DFT results

Formula; Space group; Theory; Remark; Formation energy [eV/atom]
Au3Ta; P-6m2, No. 187; DFT-HSE06; doubtful: it includes the strain energy of another functional's geometry; 0.01
Al2GaBAs4; Pm, No. 6; PET-OMAD-S (machine-learned potential); -; -0.19
Au2CdGeS2Se2; C2, No. 5; DFT-r2SCAN; -; -0.36
In2LaNaCl6; R3, No. 146; vdW-DF-cx; -; -1.86
Ga5As2Sb3; I-4m2, No. 119; PET-OMAD-S (machine-learned potential); -; -0.18
Al2GaAs2Sb; Pm, No. 6; DFT-HSE06; -; -0.46
GaCuBaGe2; I-4m2, No. 119; DFT-r2SCAN; -; -0.38
Cu4Si2S4TeSe; Cm, No. 8; DFT-HSE06; -; -0.49
Nb2Mg3O8; R-3m, No. 166; SevenNet-l3i5 (machine-learned potential); -; -2.63
In2SiBi2; C2/m; DFT-PBEsol; -; 0.21
Ta4CN3; Cmm2; DFT-HSE06; doubtful: it includes the strain energy of another functional's geometry; -1.05
AgPtPdS3; C2/m, No. 12; DFT-HSE06; -; -0.41